First-principles data

| formula | symmetry | theory | result | measured |
|---|---|---|---|---|
| TiAu4Zn5 | P4/mmm | r2SCAN | sizes of spin moments (with spin-orbit coupling, Ti) 0.81 μB; net spin moment (with spin-orbit coupling) 1.09 μB per formula unit | - |
| Rb₂LaHgF₈ | P1̄ | r²SCAN shifted to the HSE06 gap | calculated onset above band gap 0.38 eV; onset of direct absorption at 10 per μm 3.40 eV; direct absorption at 589 nm 0.00 per μm; efficiency of an ideal solar cell 0.5 μm thick by direct absorption 8.8 % | - |
| Fe6ZnP4 | Amm2 | r2SCAN | volume 11.8 Å³/atom | - |
| FeMoO₄ | P2/c | r²SCAN+U | Neel temperature 30 K; mean field temperature 45 K; Curie Weiss temperature -12 K; magnon bandwidth 9.8 meV; fastest magnon speed 2.9 km/s; slowest magnon speed 0.45 km/s | FeMoO4 (II): Néel temperature 45 K |
| Zr₂Au₃Al | Fmmm | r2SCAN | formation energy -0.63 eV/atom | - |
| ordered AuIn₀.₅Ga₁.₅ | P1̄ | r2SCAN | states at Fermi level with spin-orbit coupling 0.32 per eV per atom | - |
| CuZn₅ | Pmma | r2SCAN | interband ε2 (3 eV) 20; interband ε2 (5 eV) 3.5 | - |
| Na₂PaPo₃ | C2/m | r²SCAN+rVV10 | volume 34.5 Å³/atom | - |